With r²SCAN+rVV10, we obtain for one Ne atom in hydrogen-containing amorphous carbon (36 at.% H, cell formula C96H54) (at the bottleneck in one periodic cell, closest contact 1.85 Å between Ne of the gas and H of the glass, opening centred 1.65 Å from the nearest atom of the undisturbed structure) (remark: not checked against measurements; the glass is a bond-switching model) a barrier to permeation (highest point of the easiest path through the glass, relative to the free gas) of 0.78 eV, a barrier to diffusion (highest point of the easiest path through the glass, relative to the lowest site) of 0.92 eV and a zero-point correction to the barrier to permeation of 0.03 eV.
With r²SCAN+rVV10, we obtain for one Ar atom in amorphous SiO2 with one OH group to six Si (modelled as Si36O75H6) (remark: not checked against measurements; the glass is a bond-switching model) a barrier to permeation (highest point of the easiest path through the glass, relative to the free gas, median over 5 cells) of 0.91 eV, a barrier to permeation with zero-point energy (highest point of the easiest path through the glass, relative to the free gas, median over 5 cells) of 0.92 eV, a barrier to diffusion (highest point of the easiest path through the glass, relative to the lowest site, median over 5 cells) of 1.15 eV and a barrier to diffusion with zero-point energy (highest point of the easiest path through the glass, relative to the lowest site, median over 5 cells) of 1.17 eV.
With PBE0-D3(BJ) on r²SCAN+rVV10 geometries, we obtain for one NO molecule in Si40C44H60 model of a-SiC:H at 42 at% H (remark: not checked against measurements; the glass is a bond-switching model; the search can miss sites where the gas takes an electron or reacts; for the intact gas, which may also react with the glass; in some cells the gas is partly an ion, which semilocal DFT favours, or the barrier is only a lower bound for its path, or a lower path may be missing, or what the saddle joins is unconfirmed, or the top is approximate, as no saddle converged) a barrier to permeation (highest point of the easiest path through the glass, relative to the free gas, median over 5 cells) of 1.40 eV and a barrier to diffusion (highest point of the easiest path through the glass, relative to the lowest site, median over 5 cells) of 1.51 eV.
Calculations on one HCl molecule in a-SiCN:H with 39 at.% H (modeled as Si36N22C28H54) (single-cell bottleneck, center-to-nearest-atom distance 0.97 Å in the pristine glass, closest gas–glass approach 1.86 Å between H and H) with rev-vdW-DF2 on r²SCAN+rVV10 geometries (remark: not checked against measurements; the glass is a bond-switching model; for the intact gas, which may also react with the glass; the gas reacts beyond the saddle; one of the path's saddles is unconfirmed, so the barrier may be too low; the top is approximate, as no saddle converged) yield a barrier to permeation (highest point of the easiest path through the glass, relative to the free gas) of 0.74 eV and a barrier to diffusion (highest point of the easiest path through the glass, relative to the lowest site) of 1.08 eV.
Calculations on one Cl2 molecule in porous methylated silica glass (SiCOH) containing two CH3 groups per three Si (modeled by Si27C18O45H54) with rev-vdW-DF2 on r²SCAN+rVV10 geometries (remark: not checked against measurements; the glass is a bond-switching model; for the intact gas, which may also react with the glass; in some cells what the saddle joins is unconfirmed, or one of the path's saddles is unconfirmed, so the barrier may be too low, or the top is approximate, as no saddle converged, or a lower path may be missing, or the barrier is only a lower bound for its path) yield a barrier to permeation (highest point of the easiest path through the glass, relative to the free gas, median over 5 cells) of -0.25 eV and a barrier to diffusion (highest point of the easiest path through the glass, relative to the lowest site, median over 5 cells) of 0.18 eV.
Calculations on one NH3 molecule in borophosphosilicate glass (Si28B6P4O75, B:P:Si = 3:2:14) (bottleneck ring of one model cell (8 Si, 3 B, 1 P, 12 O), center-to-nearest-atom distance 2.08 Å in the undisturbed glass, minimum contact distance 1.91 Å (H···O)) with r²SCAN+rVV10 (remark: not checked against measurements; the glass is a bond-switching model; a lower path may be missing) yield a barrier to permeation (highest point of the easiest path through the glass, relative to the free gas) of 0.54 eV and a zero-point correction to the barrier to permeation of 0.15 eV.
Calculations on one Xe atom in Si40O40N18C10H14 model of amorphous SiOCN with 11 at.% hydrogen with r²SCAN on r²SCAN+rVV10 geometries (remark: not checked against measurements; the glass is a bond-switching model) yield a barrier to permeation (highest point of the easiest path through the glass, relative to the free gas, median over 5 cells) of 2.78 eV and a barrier to diffusion (highest point of the easiest path through the glass, relative to the lowest site, median over 5 cells) of 2.79 eV.
Calculations on one CH4 molecule in a-SiO2 after densification (in the ring of 7 Si and 7 O forming one cell's limiting constriction, whose centre lies 1.84 Å from the nearest atom of the undistorted network, shortest contact 1.99 Å for H···O) with r²SCAN on r²SCAN+rVV10 geometries (remark: not checked against measurements; the glass is a bond-switching model) yield a barrier to permeation (highest point of the easiest path through the glass, relative to the free gas) of 3.77 eV and a barrier to diffusion (highest point of the easiest path through the glass, relative to the lowest site) of 3.04 eV.
With r²SCAN+rVV10, we obtain for one Cl2 molecule in PSG with a 1:8 P:Si atomic ratio (modeled as Si32P4O74) (at the bottleneck in one periodic cell, closest contact 2.73 Å between Cl of the gas and O of the glass, opening centred 1.71 Å from the nearest atom of the undisturbed structure) (remark: not checked against measurements; the glass is a bond-switching model; the gas only turns or shifts at the saddle) a barrier to permeation (highest point of the easiest path through the glass, relative to the free gas) of 1.67 eV, a barrier to diffusion (highest point of the easiest path through the glass, relative to the lowest site) of 2.31 eV and a zero-point correction to the barrier to permeation of 0.04 eV.
With rev-vdW-DF2 on r²SCAN+rVV10 geometries, we obtain for one He atom in sp²-bonded amorphous BN (in the ring of 7 B and 7 N forming one cell's limiting constriction, whose centre lies 1.7 Å from the nearest atom of the undistorted network, shortest contact 2.19 Å for He···N) (remark: not checked against measurements; the glass is a bond-switching model) a barrier to permeation (highest point of the easiest path through the glass, relative to the free gas) of 0.92 eV and a barrier to diffusion (highest point of the easiest path through the glass, relative to the lowest site) of 0.99 eV.
With rev-vdW-DF2 on r²SCAN+rVV10 geometries, we obtain for one CH4 molecule in amorphous Si4O5N2 network (diffusion bottleneck of a single cell, in an Si6N1O5 ring, centered 2.07 Å from the closest atom of the guest-free glass, closest contact d(H–O) = 1.82 Å) (remark: not checked against measurements; a learned potential made the glass) a barrier to permeation (highest point of the easiest path through the glass, relative to the free gas) of 3.39 eV and a barrier to diffusion (highest point of the easiest path through the glass, relative to the lowest site) of 3.28 eV.
With r²SCAN+rVV10, we obtain for one Ar atom in amorphous Al2O3 network (remark: not checked against measurements; a learned potential made the glass; in some cells the gas only turns or shifts at the saddle, or a lower path may be missing) a barrier to permeation (highest point of the easiest path through the glass, relative to the free gas, median over 5 cells) of 4.88 eV and a barrier to permeation with zero-point energy (highest point of the easiest path through the glass, relative to the free gas, median over 5 cells) of 4.92 eV.